Simulation summary

B-Ta2O5 (C2/c), Se substituting for Ta, 1 in 12 by r2SCAN+D3(BJ) → calculated widest gap near the Fermi level 2.493 eV, calculated gap between filled and empty levels 0.394 eV [experiment: Ta2O5 (phase not stated): band gap 4.0 eV (n-type)]
monoclinic In5GaAl2As8 (Pm), neutral missing In atom (v_In) (site 3 of 5), periodic cell with 32 atoms by LDA (remark: doubtful) → net spin moment of the cell 0.472 μB, largest spin moment on one atom 0.216 μB
cubic TiTaMnIr (F-43m) by SevenNet-l3i5 (machine-learned potential) → bulk modulus 235 GPa
orthorhombic LaCrS3(001) surface (Pnma), d_slab = 19.4 Å by SevenNet-l3i5 (machine-learned potential) → surface energy 0.70 J/m2